Computed values

transition-state theory on HSE06-D3(BJ)//r2SCAN+rVV10 run on α-cristobalite SiO2(101) with 4.9 single silanols per nm², etch step (*O)3Si(NH2) + HCl(g) → (*O)2SiCl(NH2) + *OH (HCl breaking the Si-O back bond), 1.63 nm² cell (remark: r2SCAN+rVV10 missed its lab check on barriers; a higher saddle may lie on the way; a proton is already shared or passed in the adsorbed state) finished: log10 of the rate constant of crossing the barrier in s⁻¹ (from the adsorbed state, 25 °C) = -20.4, log10 of the rate constant of crossing the barrier in s⁻¹ (from the adsorbed state, 250 °C) = -6.2, log10 of the rate constant of crossing the barrier in s⁻¹ (from the adsorbed state, 600 °C) = 1.5
transition-state theory on HSE06-D3(BJ)//r2SCAN+rVV10 with a ωB97M-V cluster correction run on β-phase Si3N4(0001) at coverages of 6.0 NH2 nm⁻² and 6.0 NH nm⁻², reaction N-H* + SiH3(NEt2) → N-SiH3* + HNEt2 (first ligand exchange), 1.50 nm² cell (remark: r2SCAN+rVV10 missed its lab check on barriers) finished: log10 of the rate constant of crossing the barrier in s⁻¹ (from the adsorbed state, 100 °C) = -5.3, log10 of the rate constant of crossing the barrier in s⁻¹ (from the adsorbed state, 200 °C) = -1.7, log10 of the rate constant of crossing the barrier in s⁻¹ (from the adsorbed state, 300 °C) = 0.6, log10 of the rate constant of crossing the barrier in s⁻¹ (from the adsorbed state, 400 °C) = 2.3
transition-state theory on HSE06-D3(BJ)//r2SCAN+rVV10 run on hydroxylated monoclinic HfO2(-111) with 2.3 terminal and 2.3 bridging OH/nm², reaction O-H* + WCl5 → O-WCl4* + HCl (first ligand exchange), 1.31 nm² cell (remark: r2SCAN+rVV10 missed its lab check on barriers; a higher saddle may lie on the way; other bonds change too) finished: log10 of the rate constant of crossing the barrier in s⁻¹ (from the adsorbed state, 100 °C) = -6.2, log10 of the rate constant of crossing the barrier in s⁻¹ (from the adsorbed state, 200 °C) = -2.1, log10 of the rate constant of crossing the barrier in s⁻¹ (from the adsorbed state, 300 °C) = 0.6, log10 of the rate constant of crossing the barrier in s⁻¹ (from the adsorbed state, 400 °C) = 2.5
transition-state theory on HSE06-D3(BJ)//r2SCAN+rVV10 run on Ge(110) surface with each topmost Ge atom bonded to one H atom, etch step (*Ge)(*GeH)2GeF + HF(g) + H2O(g) → (*GeH)2GeF2 + *GeH + H2O(g) (HF breaking the Ge-Ge back bond, with H2O as the proton's relay), 1.36 nm² cell (remark: r2SCAN+rVV10 missed its lab check on barriers; a higher saddle may lie on the way; a lower path may exist) finished: log10 of the rate constant of crossing the barrier in s⁻¹ (from the adsorbed state, 25 °C) = -21.1, log10 of the rate constant of crossing the barrier in s⁻¹ (from the adsorbed state, 250 °C) = -7.3, log10 of the rate constant of crossing the barrier in s⁻¹ (from the adsorbed state, 600 °C) = 0.0
transition-state theory on rev-vdW-DF2//r2SCAN+rVV10 run on Si0.5Ge0.5(100)(2×1) with two Cl per dimer (one on each atom), etch step (*Ge)GeCl3 → *GeCl + GeCl2(g) (GeCl2 leaving; once the site has reacted with 2 HCl), at the Ge that starts bonded to Cl at 2.15, Cl at 2.15, Cl at 2.16 and Ge at 2.49 Å, whose 2.15 Å bond breaks, whose 2.49 Å bond breaks, 1.22 nm² cell (remark: r2SCAN+rVV10 missed its lab check on barriers; includes the strain of a crowded layer; one random arrangement of the alloy) finished: log10 of the rate constant of crossing the barrier in s⁻¹ (25 °C) = 1.5, log10 of the rate constant of crossing the barrier in s⁻¹ (250 °C) = 6.6, log10 of the rate constant of crossing the barrier in s⁻¹ (600 °C) = 9.3
transition-state theory on rev-vdW-DF2//r2SCAN+rVV10 run on rutile-structured SnO2(110) after surface fluorination to 9.3 F/nm², ligand transfer F* + AlCl2(CH3) → Cl* + AlFCl(CH3), which hands Cl to a top Sn atom (originally bonded to 5 O and 1 F), 1.29 nm² cell (remark: r2SCAN+rVV10 missed its lab check on barriers; a lower path may exist; sensitive to the slab's thickness; the products lie above the transition state) finished: log10 of the rate constant of crossing the barrier in s⁻¹ (from the adsorbed state, 150 °C) = 10.8, log10 of the rate constant of crossing the barrier in s⁻¹ (from the adsorbed state, 250 °C) = 11.1, log10 of the rate constant of crossing the barrier in s⁻¹ (from the adsorbed state, 350 °C) = 11.2
transition-state theory on rev-vdW-DF2//r2SCAN+rVV10 run on bare Pd(111), reaction H2O → OH* + H* (dissociative adsorption), 1.05 nm² cell (remark: r2SCAN+rVV10 missed its lab check on barriers; its electronic state is in doubt) finished: log10 of the rate constant of crossing the barrier in s⁻¹ (from the adsorbed state, 300 °C) = 3.9, log10 of the rate constant of crossing the barrier in s⁻¹ (from the adsorbed state, 400 °C) = 5.1
transition-state theory on RPBE//r2SCAN+rVV10 run on otherwise H-covered diamond(110), reaction SiH3* → SiH2* + H* (decomposition of an adsorbed fragment; the group's H moves to a surface C atom that is bonded to its site) at two bonded surface atoms (C-SiH3 and bare C), 1.07 nm² cell (remark: r2SCAN+rVV10 missed its lab check on barriers; the reference surface relaxed to a lower form) finished: log10 of the rate constant of crossing the barrier in s⁻¹ (700 °C) = 8.3, log10 of the rate constant of crossing the barrier in s⁻¹ (900 °C) = 9.1, log10 of the rate constant of crossing the barrier in s⁻¹ (1100 °C) = 9.7
transition-state theory on rev-vdW-DF2//r2SCAN+rVV10 run on Ta(110) surface, no adsorbates or surface termination groups, reaction C5H5* → C5H4* + H* (ligand's decomposition on a metal; following CpH → C5H5* + H), 1.23 nm² cell finished: log10 of the rate constant of crossing the barrier in s⁻¹ (100 °C) = 4.3, log10 of the rate constant of crossing the barrier in s⁻¹ (200 °C) = 6.3, log10 of the rate constant of crossing the barrier in s⁻¹ (300 °C) = 7.6, log10 of the rate constant of crossing the barrier in s⁻¹ (400 °C) = 8.5
transition-state theory on HSE06-D3(BJ)//r2SCAN+rVV10 run on H-covered Ge(001)-2×1, reaction H* + H* → H2(g) (recombinative desorption) at facing atoms of two dimer rows (Ge-H and Sn-H), 2.56 nm² cell (remark: r2SCAN+rVV10 missed its lab check on barriers) finished: log10 of the rate constant of crossing the barrier in s⁻¹ (300 °C) = -1.7, log10 of the rate constant of crossing the barrier in s⁻¹ (400 °C) = 0.5, log10 of the rate constant of crossing the barrier in s⁻¹ (500 °C) = 2.2
transition-state theory on rev-vdW-DF2//r2SCAN+rVV10 run on otherwise clean GaAs(110) surface, reaction SH* → S* + H* (decomposition of an adsorbed fragment; the group's H moves to a surface As atom that is bonded to its site) at two bonded surface atoms (Ga-SH and As-H), 1.35 nm² cell (remark: r2SCAN+rVV10 missed its lab check on barriers) finished: log10 of the rate constant of crossing the barrier in s⁻¹ (400 °C) = -0.6, log10 of the rate constant of crossing the barrier in s⁻¹ (550 °C) = 1.8, log10 of the rate constant of crossing the barrier in s⁻¹ (700 °C) = 3.5
transition-state theory on rev-vdW-DF2//r2SCAN+rVV10 run on GaN(0001) with three NH2 and one NH3 per four top-layer Ga atoms, one on each, etch step *Ga + *NH2 + HF(g) + HF(g) → *Ga-F + HF(g) + NH3(g) (HF turning NH2 into NH3, with a second HF as the proton's relay), 1.05 nm² cell (remark: not checked against measurements; a barrierless path may exist; a higher saddle may lie on the way; the polar slab has an unscreened field; the saddle covers only a later part of the step) finished: log10 of the rate constant of crossing the barrier in s⁻¹ (from the start of the path, 25 °C) = -13.1, log10 of the rate constant of crossing the barrier in s⁻¹ (from the start of the path, 250 °C) = -2.2, log10 of the rate constant of crossing the barrier in s⁻¹ (from the start of the path, 600 °C) = 3.6
transition-state theory on r2SCAN+rVV10 run on stepped Si(001)-(2×1) with rebonded SB steps, H-terminated except at the reaction site, reaction GeH3Cl(g) → GeH3* + Cl* (dissociative adsorption) at two neighbouring rebonded atoms at a step's foot (bare Si and bare Si), 4.73 nm² cell (remark: this method missed its lab check on barriers; a lower path may exist) finished: log10 of the rate constant of crossing the barrier in s⁻¹ (from the adsorbed state, 800 °C) = 11.9, log10 of the rate constant of crossing the barrier in s⁻¹ (from the adsorbed state, 1000 °C) = 12.0
transition-state theory on HSE06-D3(BJ)//r2SCAN+rVV10 run on (01-12) face of α-AlF3 after addition of one AlF3 formula unit, ligand transfer F* + Hhfac → hfac* + HF, which hands hfac to the added Al atom (originally bonded to 5 F), 1.92 nm² cell (remark: r2SCAN+rVV10 missed its lab check on barriers; a higher saddle may lie on the way; a lower path may exist; the barrier may be largely the molecule's release from another site; the products lie above the transition state) finished: log10 of the rate constant of crossing the barrier in s⁻¹ (from the adsorbed state, 150 °C) = -12.6, log10 of the rate constant of crossing the barrier in s⁻¹ (from the adsorbed state, 250 °C) = -7.7, log10 of the rate constant of crossing the barrier in s⁻¹ (from the adsorbed state, 350 °C) = -4.4
transition-state theory on r2SCAN+rVV10 run on Pt(111) surface, no adsorbates or surface termination groups, reaction NH2* → NH* + H* (ligand's decomposition on a metal; following NH3 → NH2* + H), 1.07 nm² cell (remark: not checked against measurements; its electronic state is in doubt) finished: log10 of the rate constant of crossing the barrier in s⁻¹ (100 °C) = -0.8, log10 of the rate constant of crossing the barrier in s⁻¹ (200 °C) = 2.2, log10 of the rate constant of crossing the barrier in s⁻¹ (300 °C) = 4.1, log10 of the rate constant of crossing the barrier in s⁻¹ (400 °C) = 5.5
transition-state theory on r2SCAN+rVV10 run on otherwise clean AlAs(110) surface, reaction H* + H* → H2(g) (recombinative desorption) at two top atoms that face each other across a trough (Al-H and As-H), 1.36 nm² cell (remark: this method missed its lab check on barriers) finished: log10 of the rate constant of crossing the barrier in s⁻¹ (400 °C) = 9.1, log10 of the rate constant of crossing the barrier in s⁻¹ (550 °C) = 9.8, log10 of the rate constant of crossing the barrier in s⁻¹ (700 °C) = 10.3
transition-state theory on r2SCAN+rVV10 run on Co(0001) surface, no adsorbates or surface termination groups, reaction NMe2* + H* → HNMe2 (ligand's removal by adsorbed hydrogen; following HNMe2 → NMe2* + H*), 0.84 nm² cell (remark: not checked against measurements) finished: log10 of the rate constant of crossing the barrier in s⁻¹ (100 °C) = -3.5, log10 of the rate constant of crossing the barrier in s⁻¹ (200 °C) = 0.0, log10 of the rate constant of crossing the barrier in s⁻¹ (300 °C) = 2.4, log10 of the rate constant of crossing the barrier in s⁻¹ (400 °C) = 4.0
transition-state theory on rev-vdW-DF2//r2SCAN+rVV10 run on otherwise clean InP(110), reaction Al(CH3)2* → AlCH3* + CH3* (decomposition of an adsorbed fragment; the group's CH3 moves to a surface In atom that is bonded to its site, and its Al atom bonds to a surface P atom that is two bonds from its site) at two bonded surface atoms (In-CH3 and P-Al(CH3)2), 1.47 nm² cell (remark: r2SCAN+rVV10 missed its lab check on barriers; the surface rearranged as it relaxed) finished: log10 of the rate constant of crossing the barrier in s⁻¹ (from the start of the path, 400 °C) = 7.4, log10 of the rate constant of crossing the barrier in s⁻¹ (from the start of the path, 550 °C) = 8.4, log10 of the rate constant of crossing the barrier in s⁻¹ (from the start of the path, 700 °C) = 9.1